First-principles data

The C_Ge–S_Ge pair in diamond-cubic Ge (space group Fd-3m) (at the measured lattice, charge 0, C3v symmetry, atom: the defect's C, with 3 Ge as neighbours) was studied in DFT-r2SCAN, where its single-atom (Einstein) wavenumber (stiffest axis, with all other atoms held) equals 656 cm-1, its single-atom (Einstein) wavenumber (middle axis, with all other atoms held) equals 656 cm-1 and its single-atom (Einstein) wavenumber (softest axis, with all other atoms held) equals 252 cm-1.
Within DD-PBE0 on HSE06 geometries, Os on Mg's site in MgO (space group Fm-3m) (charge +3, spin 3/2, about Oh symmetry) is found to have a net spin on all the Mg atoms of 0.02 electrons, a net spin on all the O atoms of 0.85 electrons and a net spin on all the Os atoms of 2.13 electrons.
Within r2SCAN ΔSCF on r2SCAN+rVV10 geometries, a Cl atom (bonded to 2 Cu of the surface) of the adsorbed product of the step MoO2Cl2 → MoO2Cl* + Cl* on adsorbate-free Cu (110) facet (coverage 0.93 per nm²) (remark: its lab check passed, but had no case like this; not fully relaxed in its magnetic state; the product may have lower forms) is found to have a core-level Cl 2p3/2 binding energy (from the Fermi level, calibrated to one measured line) of 198.05 eV.
Within PBEsol ΔSCF on r2SCAN+rVV10 geometries, an O atom (in C10H10O3Y; bonded to 2 O) of the adsorbed product of the step O-Y(C5H5)2* + O3 → O-Y(C5H5)(C5H5O3)* (earlier: YCp3 binds at O-H and loses Cp as CpH) on (101)-oriented α-cristobalite SiO2 with a single-silanol surface concentration of 4.9 × 10¹⁴ cm⁻² (coverage 0.61 per nm²) (remark: its lab check passed, but had no case like this; the product may have lower forms; less sure, as electrons probably drifted into a level that the hole pulls down) is found to have a core-level O 1s binding energy (from the vacuum level of the adsorbate-free surface, calibrated to one measured line) of 539.93 eV and a core-level O 1s binding-energy shift (relative to the substrate's own line) of 1.99 eV.
interstitial H near the interface of SiO2 on Si(001) (model 2) (7.0 Å into the Si from interface 2, bonded to 2 Si at charge +1, bonded to 1 Si at charge -1) was studied in DFT-r2SCAN (remark: one site in one model; its depth differs with its charge; the same calculation in HSE06 missed its lab check), where its transition level above valence band of Si (+1/-1) equals 0.54 eV.
Within r2SCAN-D4//ωB97X-D3(BJ), gaseous AsCl2(hmds) (name: (bis(trimethylsilyl)amino)dichloroarsine) (remark: not checked against measurements) is found to have a vertical ionization energy of 8.65 eV, an adiabatic ionization energy of 8.26 eV, an adiabatic electron affinity of 1.73 eV and an anion vertical detachment energy of 3.35 eV.
Within r2SCAN ΔSCF, the Ca_La defect in rhombohedral LaAlO3 (space group R-3c) (charge -1, atom: O with 2 Al at 1.89 Å, 1 Ca at 2.50 Å and 3 La at 2.65 to 2.86 Å, 2.5 Å from the defect) (remark: such values missed their lab check) is found to have a core-level O 1s binding-energy shift (relative to the perfect crystal) of -0.21 eV, an initial-state part of the O 1s shift (relative to the perfect crystal) of -0.30 eV and a final-state (screening) part of the O 1s shift (relative to the perfect crystal) of 0.09 eV.
A Zn atom (bonded to 4 O; 3.23 Å from the defect) at an O vacancy with one H 2.4 Å away (charge -1; as H on metal; the missing O was bonded to 1 Ga and 2 Zn; the metals nearest to the vacant site are Ga at 1.4 Å, Zn at 1.6 Å, Zn at 1.7 Å, Ga at 3.3 Å and Ga at 3.4 Å) in amorphous gallium zinc oxide with an atomic Ga:Zn ratio of 1:1 was studied in HSE06 on r2SCAN geometries (remark: such values missed their lab check; a learned potential made the glass; metals trap two of the electrons), where its quadrupole coupling C_Q of ⁶⁷Zn equals 19.1 MHz.
the aqueous cleavage of the Si-N bond of Si(NH2)2F-NHSiH3 (a cluster model of silicon nitride) by HCl (3 further explicit waters, etchant at 1 mol/L, its parts already together, associative path) was studied in ωB97M-V/SMD//B3LYP-D4 (remark: this method missed its lab check; probably overstates the barrier, as another protonated group would leave first; another of the molecules may react from a side branch more easily; ωB97M-V's Si-N barriers are far below those from measured etch rates), where its Gibbs energy barrier at 25 °C (largest rise from the reactants or any minimum reached first) equals 73.3 kJ/mol and its log10 of the Eyring rate per bond in s⁻¹ (25 °C, 1 mol/L of preassociated etchant) equals -0.1.
Within DFT-r2SCAN, an O atom (bonded to 2 In and 1 Ga; 3.07 Å from the defect) at interstitial H (charge -1; as a hydroxyl; nearest metals Ga at 2.6 Å, In at 2.6 Å, In at 2.6 Å, Ga at 3.1 Å and In at 3.2 Å) in amorphous In-Ga oxide (In:Ga = 1:1) (remark: not checked against measurements; a learned potential made the glass; it may ionize in a larger cell; metals trap two of the electrons, and in HSE06 such forms are almost never as stable as charge +1; includes a lasting rearrangement of the glass; without the cell's charged background, about 0.2 eV higher per unit of positive charge; with the core hole its sign may differ) is found to have an initial-state O 1s binding-energy shift (relative to its element's mean in the defect-free film) of -0.36 eV and an initial-state O 1s binding-energy shift (relative to the same atom without the defect) of 0.11 eV.
Within DFT-HSE06, an N vacancy near the interface of a SiO2 layer on the polar faces of Al0.25Ga0.75N (0.7 Å into the Al0.25Ga0.75N from interface 2, the N face, (000-1), of Al0.25Ga0.75N against SiO2, at a site bonded to 1 Al + 2 Ga + 1 Si) (remark: one site in one model; a metastable level; the defect moves or rebonds away from this site; includes a wider rearrangement of the stack; its rebonding leaves an atom further out short of a bond; this method missed its lab check) is found to have a transition level above valence band of amorphous SiO2 (+2/+1) of 1.50 eV and a transition level below conduction band of amorphous SiO2 (+2/+1) of 5.97 eV.
a short-circuited Ir(111)/Hf0.5Zr0.5O2(111)/Ir(111) capacitor with the film in the ferroelectric Pca2_1 phase (6 cation planes thick, ordered alloy, fcc Ir strained to fit the film, abrupt single-domain model, polarization counted from cubic fluorite, with 1/2 O removed and 1/2 F added for each outermost cation at its top interface, polarized toward the top interface) was studied in RPBE on r2SCAN+rVV10 geometries (remark: not checked against measurements), where its shift of the top interface's electron barrier from the stoichiometric interface's equals -0.20 eV.
an interfacial N dangling bond backed by three Ga, with F added, in Si3N4 on the polar faces of GaN (1.1 Å into the GaN from interface 2, the N face, (000-1), of GaN against Si3N4) was studied in DFT-HSE06 (remark: one site in one model; the site was built around H, so may be tight; a lower structure may be missing; the passivant doesn't stay bonded at the defect; the defect moves or rebonds away from this site; not checked against measurements), where its binding energy (positive if bound) relative to a free F atom (charge -1 before and after) equals 2.12 eV and its binding energy (positive if bound) relative to a free F atom (Fermi level at the CBM of GaN) equals 3.38 eV.
An H on metal at an O vacancy holding one H (charge +1) in amorphous indium gallium zinc oxide with an atomic ratio of In:Ga:Zn = 2:1:1 was studied in HSE06 on r2SCAN geometries (remark: such values missed their lab check, which had only other elements; a learned potential made the glass; some sites include a lasting rearrangement of the glass), where its size of the quadrupole coupling C_Q of ²H (mean over the 4 sites where it's bonded to 1 In and 1 Ga) equals 0.067 MHz and its size of the quadrupole coupling C_Q of ²H (mean over the 3 sites where it's bonded to 1 In and 1 Zn) equals 0.064 MHz.
Within rev-vdW-DF2, H2 adsorbed on Ru(10-15) in the presence of 2.4 preadsorbed ethylbenzene molecules per nm² (1.69 nm² cell, PhEt: ethylbenzene) (remark: a rough estimate, and no saddle) is found to have an energy to press the molecule through the layer, relative to the gas of 0.37 eV.
Within DFT-r2SCAN, the Cu_Zn–Si_Zn pair in wurtzite ZnO (charge +2, C1 symmetry, local vibrational mode: the 3rd highest of 4, mainly a stretch of O-Si) is found to have a share of the mode's kinetic energy (on the defect's Si) of 0.44, a share of the mode's kinetic energy (on an O 1.67 Å from the defect's Si, the highest in share of 3 such) of 0.34, a share of the mode's kinetic energy (on an O 1.67 Å from the defect's Si, the 2nd highest in share of 3 such) of 0.11, a share of the mode's kinetic energy (on an O 1.67 Å from the defect's Si, the 3rd highest in share of 3 such) of 0.08 and an angle of the motion from the c axis (for the defect's Si) of 20 degrees.